formula  space group  system  functional  remark  result
Co4Al3Si  Im-3m  -  DFT-LDA  -  average DOS within approximately ±0.4 eV of the Fermi level 0.610 states/eV per atom; spin polarization ratio near the Fermi energy 10.95 %; maximum local spin moment 0.226 Bohr magnetons
FeGe  Pm-3m  -  OFR2  doubtful  average DOS within approximately ±0.4 eV of the Fermi level 0.522 states/eV per atom
AuGeSb  P213  on the lattice of AuSnSb  OFR2  -  average DOS within approximately ±0.4 eV of the Fermi level 0.460 states/eV per atom
CaLaRhPd  C2  -  HISS  -  average DOS within approximately ±0.4 eV of the Fermi level 0.279 states/eV per atom
Co2Pt  P-3m1  -  r2SCAN+rVV10  -  average DOS within approximately ±0.4 eV of the Fermi level 0.842 states/eV per atom; spin polarization ratio near the Fermi energy -65.23 %; maximum local spin moment 2.015 Bohr magnetons
PtGe2  Fm-3m  -  DFT-LDA  doubtful  average DOS within approximately ±0.4 eV of the Fermi level 0.396 states/eV per atom
Sr3Ca3CoCu2Al3  Cm  -  r2SCAN meta-GGA  -  average DOS within approximately ±0.4 eV of the Fermi level 0.847 states/eV per atom
Nb3Si2  P4/mbm  -  optB88-vdW  -  average DOS within approximately ±0.4 eV of the Fermi level 0.598 states/eV per atom
Ca2La4Co3Ni  Cm  -  DFT (PBEsol)  -  average DOS within approximately ±0.4 eV of the Fermi level 1.022 states/eV per atom; G_VRH 14.39 GPa; Hill-averaged Young's modulus 38.22 GPa; maximum phonon frequency at Γ (simulation cell) 171.1 cm⁻¹; enthalpy of mixing ΔH_mix from the Cmmm end members CaLa2Ni2 and CaLa2Co2 0.022 meV/atom; ν_VRH 0.328
CaIr2Ge2  Fmmm  -  BLYP  -  average DOS within approximately ±0.4 eV of the Fermi level 0.324 states/eV per atom
VSi  P213  -  DFT-LDA  -  average DOS within approximately ±0.4 eV of the Fermi level 0.616 states/eV per atom
Ti2Mo2SSe7  P3m1  -  r2SCAN+SOC  -  average DOS within approximately ±0.4 eV of the Fermi level 0.257 states/eV per atom